crystal; case; method; remark; coverage-averaged reaction energy, 0 → this coverage [eV]
H/In2O3(111) (bixbyite, 20.3 atoms nm⁻² adsorbed on the clean surface); reaction H(g) → H(surface), lateral cell area of 1.78 nm²; HSE06//r²SCAN+rVV10; "not checked against measurements; a rebuilt layer, which a real surface needn't reach; electrons probably enter the slab's conduction band, so it's sensitive to the cell and method"; -2.37